Calculated properties

| formula | system | theory | length of the new Ta-N bond in the product [Å] |
|---|---|---|---|
| β-Si$_{3}$N$_{4}$(0001) terminated with 6.0 NH$_{2}$ and 6.0 NH groups per nm² | reaction N-H* + Ta(NtBu)(NEt2)3 → N-Ta(NtBu)(NEt2)2* + HNEt2 (first ligand exchange), 1.50 nm² supercell | r2SCAN+rVV10 | 2.01 |